compound	system	functional	remark	out-of-plane polar cation-anion offset in cation plane 2 [Å]	out-of-plane polar cation-anion offset in cation plane 3 [Å]	out-of-plane polar cation-anion offset in cation plane 4 [Å]	out-of-plane polar cation-anion offset in cation plane 5 [Å]	out-of-plane polar cation-anion offset in cation plane 6 [Å]	out-of-plane polar cation-anion offset in cation plane 7 [Å]
MFM capacitor at V = 0 (film: Pca21 Hf₀.₅Zr₀.₅O₂ (001), both electrodes: Mo (110))	8 cation planes thick, ordered alloy, bcc Mo strained to fit the film, abrupt single-domain model, polarization counted from cubic fluorite, with 1/2 F added for each outermost cation at its top interface, polarized away from the top interface, planes counted from the interface that the polarization points away from	r2SCAN+rVV10	not checked against measurements	0.29	0.30	0.30	0.30	0.30	0.30